Calculated properties

| formula | symmetry | method | result |
|---|---|---|---|
| rubidium copper palladium sulfide Rb6Cu4Pd5S12 | No. 12 | r²SCAN+rVV10 | spin-spiral energy gain over the lowest collinear state 1.4 meV per magnetic atom; spin-spiral rotation angle per unit length 234 ° per nm; pitch length of the magnetic spiral 15 Å; canting angle from collinear alignment of the spin spiral's closest spins that rotate relative to each other 44 ° |
| KBa5Hf4OsTcO18 | No. 10 | r2SCAN | spin-spiral energy gain over the lowest collinear state 4.9 meV per magnetic atom; spin-spiral rotation angle per unit length 177 ° per nm; pitch length of the magnetic spiral 20 Å; canting angle from collinear alignment of the spin spiral's closest spins that rotate relative to each other 77 ° |
| Mn-Al compound MnAl3 | No. 139 | r2SCAN | spin-spiral energy gain over the lowest collinear state 0.0 meV per magnetic atom; spin-spiral rotation angle per unit length 0 ° per nm; canting angle from collinear alignment of the spin spiral's closest spins that rotate relative to each other 0.00 °; fraction of the spin-twist energy cost canceled by competing exchange interactions 60 % |
| scandium vanadium oxide ScV2O6 | No. 8 | r²SCAN+U | spin-spiral energy gain over the lowest collinear state 0.0 meV per magnetic atom; fraction of the spin-twist energy cost canceled by competing exchange interactions 0.00 %; canting angle from collinear alignment of the spin spiral's closest spins that rotate relative to each other 0.00 °; spin-spiral rotation angle per unit length 0 ° per nm |
| Ca2Mg2Cd2NiO7 | No. 166 | r2SCAN | spin-spiral energy gain over the lowest collinear state 1.0 meV per magnetic atom; spin-spiral rotation angle per unit length 288 ° per nm; pitch length of the magnetic spiral 13 Å; canting angle from collinear alignment of the spin spiral's closest spins that rotate relative to each other 88 ° |
| iron gallium oxide Fe4Ga2O9 | No. 12 | r²SCAN+U | spin-spiral energy gain over the lowest collinear state 5.1 meV per magnetic atom |
| CuFeSc2O5 | P-6m2 | r²SCAN+U | spin-spiral energy gain over the lowest collinear state 16.3 meV per magnetic atom; spin-spiral rotation angle per unit length 749 ° per nm; pitch length of the magnetic spiral 5 Å; canting angle from collinear alignment of the spin spiral's closest spins that rotate relative to each other 60 ° |
| LiPb4MnTa5S11 | P3m1 | r²SCAN+rVV10 | spin-spiral energy gain over the lowest collinear state 34.3 meV per magnetic atom; pitch length of the magnetic spiral 5 Å; canting angle from collinear alignment of the spin spiral's closest spins that rotate relative to each other 60 °; spin-spiral rotation angle per unit length 714 ° per nm |
| Mn-Fe-Al compound MnFeAl | No. 194 | r2SCAN | spin-spiral energy gain over the lowest collinear state 0.0 meV per magnetic atom; spin-spiral rotation angle per unit length 0 ° per nm; canting angle from collinear alignment of the spin spiral's closest spins that rotate relative to each other 0.00 °; fraction of the spin-twist energy cost canceled by competing exchange interactions 35 % |
| zinc cobalt manganese oxide Zn2CoMnO4 | No. 156 | r²SCAN+U | spin-spiral energy gain over the lowest collinear state 3.4 meV per magnetic atom |
| silver nickel chloride Ag2NiCl6 | No. 12 | r²SCAN+U | spin-spiral energy gain over the lowest collinear state 0.0 meV per magnetic atom; spin-spiral rotation angle per unit length 0 ° per nm; canting angle from collinear alignment of the spin spiral's closest spins that rotate relative to each other 0.00 °; fraction of the spin-twist energy cost canceled by competing exchange interactions 80 % |
| Mn-Ni compound Mn2Ni | No. 62 | r2SCAN | spin-spiral energy gain over the lowest collinear state 0.0 meV per magnetic atom; fraction of the spin-twist energy cost canceled by competing exchange interactions 100 %; canting angle from collinear alignment of the spin spiral's closest spins that rotate relative to each other 0.00 °; spin-spiral rotation angle per unit length 0 ° per nm |
| Ge2ReO6 | P-31m | r2SCAN | spin-spiral energy gain over the lowest collinear state 1.9 meV per magnetic atom; spin-spiral rotation angle per unit length 546 ° per nm; pitch length of the magnetic spiral 7 Å; canting angle from collinear alignment of the spin spiral's closest spins that rotate relative to each other 79 ° |
| sodium copper oxide NaCu2O2 | No. 12 | r²SCAN+U | spin-spiral energy gain over the lowest collinear state 1.4 meV per magnetic atom; pitch length of the magnetic spiral 16 Å; canting angle from collinear alignment of the spin spiral's closest spins that rotate relative to each other 64 °; spin-spiral rotation angle per unit length 219 ° per nm |
| strontium nickel oxide SrNi4O8 | No. 166 | r²SCAN+U | spin-spiral energy gain over the lowest collinear state 0.0 meV per magnetic atom; fraction of the spin-twist energy cost canceled by competing exchange interactions 0.00 %; canting angle from collinear alignment of the spin spiral's closest spins that rotate relative to each other 0.00 °; spin-spiral rotation angle per unit length 0 ° per nm |
| yttrium cobalt boride YCo3B2 | No. 191 | r2SCAN | spin-spiral energy gain over the lowest collinear state 0.0 meV per magnetic atom; spin-spiral rotation angle per unit length 0 ° per nm; canting angle from collinear alignment of the spin spiral's closest spins that rotate relative to each other 0.00 ° |
| manganese cobalt boride Mn2CoB | No. 12 | r2SCAN | spin-spiral energy gain over the lowest collinear state 0.0 meV per magnetic atom; spin-spiral rotation angle per unit length 0 ° per nm; canting angle from collinear alignment of the spin spiral's closest spins that rotate relative to each other 0.00 ° |
| copper vanadium oxide CuV4O11 | No. 8 | r²SCAN+U | spin-spiral energy gain over the lowest collinear state 0.0 meV per magnetic atom; canting angle from collinear alignment of the spin spiral's closest spins that rotate relative to each other 0.00 °; spin-spiral rotation angle per unit length 0 ° per nm |
| BaSr2MnPHF4 | No. 160 | r2SCAN | spin-spiral energy gain over the lowest collinear state 14.3 meV per magnetic atom; spin-spiral rotation angle per unit length 286 ° per nm; pitch length of the magnetic spiral 13 Å; canting angle from collinear alignment of the spin spiral's closest spins that rotate relative to each other 60 ° |
| NaCuNi3O8 | P63/mmc | r²SCAN+U | spin-spiral energy gain over the lowest collinear state 3.8 meV per magnetic atom; pitch length of the magnetic spiral 8 Å; canting angle from collinear alignment of the spin spiral's closest spins that rotate relative to each other 60 °; spin-spiral rotation angle per unit length 428 ° per nm |
| CaFeO(AsO4) | No. 19 | r²SCAN+U | spin-spiral energy gain over the lowest collinear state 0.0 meV per magnetic atom; fraction of the spin-twist energy cost canceled by competing exchange interactions 5 %; canting angle from collinear alignment of the spin spiral's closest spins that rotate relative to each other 0.00 °; spin-spiral rotation angle per unit length 0 ° per nm |
| yttrium iron silicide YFe3Si2 | No. 191 | r2SCAN | spin-spiral energy gain over the lowest collinear state 0.0 meV per magnetic atom; spin-spiral rotation angle per unit length 0 ° per nm; canting angle from collinear alignment of the spin spiral's closest spins that rotate relative to each other 0.00 °; fraction of the spin-twist energy cost canceled by competing exchange interactions 5 % |
| tantalum molybdenum oxide Ta2MoO6 | No. 162 | r²SCAN+U | spin-spiral energy gain over the lowest collinear state 0.0 meV per magnetic atom; fraction of the spin-twist energy cost canceled by competing exchange interactions 380 %; canting angle from collinear alignment of the spin spiral's closest spins that rotate relative to each other 0.00 °; spin-spiral rotation angle per unit length 0 ° per nm |
| CuMgO2 | I41/amd | r²SCAN+U | spin-spiral energy gain over the lowest collinear state 0.0 meV per magnetic atom; spin-spiral rotation angle per unit length 0 ° per nm; canting angle from collinear alignment of the spin spiral's closest spins that rotate relative to each other 0.00 °; fraction of the spin-twist energy cost canceled by competing exchange interactions 90 % |